DFT results

Nb₃S₂ (space group I4/mmm) was studied in rev-vdW-DF2, where its calculated band gap of a free layer equals 0.00 eV.

TiS₂ (titanium disulphide) (space group R3̄m) was studied in r2SCAN+D4, where its calculated band gap of a free layer equals 0.31 eV.